DFT results

Formula & Space group & Case & Method & Remark & Result \\
\hline
Sc$_5$AsTe$_5$ & C2/m & (100) surface, 6.0 Å film & GGA-PBEsol & - & work function 4.02 eV \\
indium mercury telluride In$_6$HgTe$_4$ & P-1 & (110) surface, 12.1 Å film & r²SCAN & - & density of states within about 0.2 eV of the Fermi level 0.236 states/eV per atom \\
bismuth oxyselenide (Bi$_2$O$_2$Se) & I4/mmm & - & HSE & - & theoretical widest gap near the Fermi level 1.103 eV; theoretical gap between filled and empty levels 1.103 eV \\
MgCuP & P4/nmm & - & GGA-PBEsol & - & shear modulus (Hill average) 48.50 GPa; Young's modulus (Hill average) 125.3 GPa; elastic constant C11 187.0 GPa; elastic constant C12 28.45 GPa; elastic constant C13 75.91 GPa \\
cadmium monosulfide (CdS) & P1 & neutral vacancy on the cadmium sublattice ($\mathrm{V_{Cd}}$) (site 6 of 6), 36-atom cell, Cd-rich & rev-vdW-DF2 & doubtful: it includes the strain energy of another functional's geometry & formation energy 3.74 eV \\
Bi$_2$AsS$_2$ & C2/m & antimony-for-bismuth substitution ($\mathrm{Sb_{Bi}}$) (3-fold site), 8.33% Sb & DD-r2SCANH & - & theoretical widest gap near the Fermi level 0.816 eV; theoretical gap between filled and empty levels 0.816 eV \\
ordered LaAs$_{0.5}$Sb$_{0.5}$ & C2/m & - & WC & - & density of states within about 0.4 eV of the Fermi level 0.196 states/eV per atom \\
intermetallic MgPdNiIn & F-43m & - & r²SCAN & - & density of states within about 0.4 eV of the Fermi level 0.488 states/eV per atom \\